Computed values

r²SCAN+rVV10 predicts that the band of the Si-H stretch of SiH bonded to two N and O (one mode per cell) at the reacting site after the step Hf-O-H* + SiH(NMe2)3 → Hf-O-SiH(NMe2)2* + HNMe2 (earlier: HfCl4 binds at O-H and loses Cl as HCl, then H2O replaces the grafted group's Cl with OH, releasing HCl (three times)) on OH-terminated α-cristobalite SiO2(101) with 4.9 single Si-OH groups per nm² (1.6 nm² cell) (remark: the product may have lower forms) has a mean length of the stretching bonds of 1.480 Å and a Cartesian force constant between the bond's two atoms (along the bond) of 16.4 eV/Å².